amorphous InGaZnO4, Ga atom (bonded to 5 O; 3.56 Å from the defect) at interstitial H (charge -1; as H on metal; nearest metals Zn at 1.6 Å, Zn at 1.7 Å, In at 3.2 Å, In at 3.2 Å and Ga at 3.3 Å)
functional: HSE06 on r2SCAN geometries
remark: such values missed their lab check; a learned potential made the glass; usually not the lowest form at this charge
C_Q(⁷¹Ga): 14.3 MHz